Computed values

* NaHg2 [P6/mmm], (10-10) surface, 17.9 Å film: PW91 (remark: doubtful: it includes the strain energy of another functional's geometry) surface energy 0.39 J/m²
* InBP2 [R3m], S substituting for P (3-fold site), under -1% of biaxial strain in the (0001) plane (on the ordered crystal's own axes), 1 in 14: DFT (PBE) density of states within about 0.4 eV of the Fermi level 0.164 states/eV per atom
* indium aluminum sulfide InAlS3 [#148], neutral vacancy on the indium sublattice, cell size N_atoms = 30: DFT (PBE) largest spin moment on one atom 0.336 μB
* (11-20)-oriented intermetallic CoNiCu surface [#156], 3.8 Å thin film: DFT (PBE) surface energy 2.04 J/m²
* (11-20)-oriented Si2CGe surface [#156], 3.4 Å thin film: DFT (PBEsol) ionization potential 4.89 eV
* SnSi5C6 [P3m1], In substituting for Si (site 5 of 5), 1 in 15: MACE-MPA-0 (machine-learned potential) substitution energy 2.72 eV
* NbMoSSe3 [#156], arsenic replacing selenium (site 1 of 3), 1 out of 12: PBE+D3(BJ) substitution energy 1.49 eV
* K4PtNi [R-3m], (11-20) surface, 8.0 Å film: DFT (PBEsol) (remark: doubtful: the smearing may have much effect on the result) spin polarisation near the Fermi level -65.54 %, largest spin moment on one atom 0.364 μB